Simulation summary

Calculations on a Sb_Zn center (4-fold site) in zinc hafnium oxide Zn2HfO4 [Imma] (1 of 8 replaced) with DD-PBE0 yield a calculated gap between filled and empty levels of 1.489 eV, a net spin moment of the cell of 1 μB and a largest spin moment on one atom of 0.509 μB.

With r²SCAN-L, we obtain for the scandium phosphide Sc3P [Pnma] a density of states within about 0.4 eV of the Fermi level of 1.007 states/eV per atom.

With r2SCAN meta-GGA, we obtain for the (100) surface of Pd3Au [I4/mmm] (5.9 Å film) a work function of 5.2 eV.

Calculations on a Co_Ni center (site 3 of 3) in platinum palladium nickel germanide Pt4PdNi3Ge8 [Cm] (1 of 6 replaced) with PET-OMat-S (machine-learned potential) yield a substitution energy of 0.1 eV.

With r²SCAN+SOC, we obtain for a (100) slab of lead tin selenide Pb4SnSe5 [C2/m] (12.4 Å thick layer) (remark: doubtful: it includes the strain energy of another functional's geometry) a surface energy of 0.3 J/m2.

Calculations on In3Al2N3P2 [Cm] with HSE06 hybrid DFT yield a calculated smallest direct gap of 0.509 eV.

Calculations on La2Rh4GaAs3 [C222] with r2SCAN meta-GGA yield a lattice constant a of 6.016 Å, a lattice constant b of 6.018 Å and a lattice constant c of 10.21 Å.

Calculations on Ba2AgIn3Sn4 intermetallic [C222] with MS1 yield a density of states within about 0.4 eV of the Fermi level of 0.346 states/eV per atom.

Calculations on a (101)-oriented film of zirconium germanide Zr2Ge (t ≈ 10 Å, outermost Ge atoms replaced with Fe) with r2SCAN meta-GGA yield a work function of 3.7 eV.

With DFT (PBEsol), we obtain for CoNi3 intermetallic [R-3m] (remark: without LO-TO splitting) a top optical phonon of 310 cm-1.

With HSE06 hybrid DFT, we obtain for a neutral H interstitial in PbSn4Se5 [C2/m] (30-atom cell, from the pure elements) (remark: doubtful: it includes the strain energy of another functional's geometry) a defect formation energy of 1.3 eV.

Calculations on a (100) slab of Ag3Sn intermetallic [Imm2] (7.8 Å thick layer) with MACE-MPA-0 (machine-learned potential) yield a surface energy of 0.6 J/m2.

Calculations on AuAg6In2 intermetallic [C2/m] with PET-OMat-S (machine-learned potential) yield an energy of formation of -0.1 eV/atom.

With HSE06 hybrid DFT, we obtain for a (010) slab of tantalum niobium phosphide Ta2NbP [Cmcm] (14.4 Å thick layer) a work function of 4.4 eV.

With DFT (PBEsol), we obtain for the scandium telluride Sc8Te [P-62m] a density of states within about 0.2 eV of the Fermi level of 1.148 states/eV per atom.

With HSE12s, we obtain for a (11-20) slab of strontium cobalt copper phosphide Sr2CoCuP2 [P-6m2] (3.9 Å thick layer) an electron affinity of 2.2 eV.

With r2SCAN meta-GGA, we obtain for the (10-10) surface of LaCuGa [P-62m] (12.2 Å film) a work function of 2.7 eV.

With WC, we obtain for a (110) slab of strontium tin sulfide SrSnS2 [Pmn21] (11.7 Å thick layer) an electron affinity of 2.3 eV.

With HSE06 hybrid DFT, we obtain for a (001) slab of yttrium ruthenium oxide YRuO4 [P21/c] (7.2 Å thick layer) (remark: doubtful) an electron affinity of 4.7 eV.

With HSE06 hybrid DFT, we obtain for an O_N center in zirconium titanium molybdenum nitride Zr2TiMo3N6 [P312] (1 of 18 replaced) (remark: doubtful: it includes the strain energy of another functional's geometry) a substitution energy of -2.1 eV.

Calculations on a Pd_V center in Cu3Au-type VIr3 (1 of 8 replaced) with DFT (PBEsol) yield a density of states within about 0.4 eV of the Fermi level of 0.738 states/eV per atom.

With DFT (PBEsol), we obtain for a S_Se^0 center in ordered ZnS0.25Se0.25Te0.5 [I-4] (vs. pure elements, 32 atoms/cell) a defect formation energy of -0.2 eV.

Calculations on a neutral Al-on-Ir antisite in Zr3Ir2RhAl3 [P31m] (27-atom cell) with r2SCAN meta-GGA yield a density of states within about 0.4 eV of the Fermi level of 0.495 states/eV per atom.

With HSE06 hybrid DFT, we obtain for the (001) surface of Ta4Nb [I4/m] (9.8 Å film) (remark: doubtful: it includes the strain energy of another functional's geometry) a surface energy of 2.5 J/m2.